{"compound": "Si3Ge (P-4m2) with a substitutional Cd concentration of 7.5×10²⁰/cm³ (2.08% of Si lattice sites)", "system": "ordered alloy, periodic neutral dopants, site beside 2 Si and 2 Ge, undoped r2SCAN lattice, site symmetry mm2, no SOC", "method": "r2SCAN meta-GGA", "remark": "not checked against measurements; another form is close in energy, and other methods may prefer it; its carriers are neither clearly free nor bound", "host-core-aligned shift of the conduction band minimum (CBM) with doping [eV]": 0.065, "unfolded spectral weight of the conduction band minimum [%]": 95, "atom-projected weight of Cd at the conduction band edge EC [%]": 1.1}